crystal  system  functional  remark  Hf 4f7/2 core-level shift with respect to the substrate line [eV]
surface-hydroxylated m-HfO2(001) (7.6 OH_br/nm²)  Hf atom (in C6H16HfN2; bonded to 2 N, and to 3 O of the surface) of the adsorbed product of the step O-H* + O-Hf(NEtMe)3* → (O)2Hf(NEtMe)2* + HNEtMe (earlier: Hf(NEtMe)4 binds at O-H and loses NEtMe as HNEtMe), 0.95 nm⁻² coverage  HSE06 ΔSCF on r2SCAN+rVV10 geometries  its lab check passed, but had no case like this; the product may have lower forms; less sure for a transition metal in a compound  -0.53